[SevenNet-0 (machine-learned potential)] CoRu2Cu [P4/mmm]: compression modulus = 189 GPa
[PET-OMat-S (machine-learned potential)] ordered K0.2Na0.8Br [#71]: compression modulus = 17 GPa